DFT-PBEsol run on Cl substituting for Al at the coincidence interface of Al-terminated θ-CuAl2(001) with N-terminated WC-type TaN(0001), one solute atom per 1.08 nm², matched at 3:15 surface cells, rotated by 15°, TaN strained by 0.1% and -3.7% (remark: not checked against measurements; an idealized interface, with no sites tried inside the TaN; may depend strongly on the coverage; the solute relaxes over 1 Å off that site) finished: segregation energy from a substitutional site in bulk CuAl2 (negative if bound) (most stable site) = -1.49 eV
DFT-PBEsol run on Zn-for-Al substitution at the Σ5 (310)[001] STGB of θ-CuAl2, 1 solute atom per 0.91 nm² (remark: not checked against measurements) finished: segregation energy from a substitutional site in bulk CuAl2 (negative if bound) (most stable site) = -0.24 eV